{"compound": "pristine ruthenium (0001) substrate", "system": "surface Ru atom (bonded to 9 Ru, and to C and S of the adsorbate; 0.2 Å above the adsorbate-free surface's top heavy atom) beside reacted thiophene (rearranged), adsorption density 0.99 nm⁻²", "method": "RPBE ΔSCF on r²SCAN+rVV10 geometries", "remark": "its lab check passed, but had no case like this; other products may be lower", "Ru 3d5/2 binding energy (referenced to the Fermi level, calibrated to one measured line) [eV]": 279.94, "Ru 3d5/2 relative binding energy (substrate line set to zero) [eV]": -0.06}